Calculated properties

Ca3Hf2O7 in Cmc21 was studied in HSE06 with spin-orbit coupling, where its valley splitting of the valence edge in HSE06 equals 3 meV and its excess of the least direct gap over the band gap with spin-orbit coupling in HSE06 equals 0.06 eV.
AgBiO2 in R-3m was studied in HSE06 with spin-orbit coupling, where its valley splitting of the valence edge in HSE06 equals 0.000 meV, its share of Rashba's pattern in the conduction edge's spins in HSE06 equals 0.00 % and its share of Rashba's pattern in the valence edge's spins in HSE06 equals 0.00 %.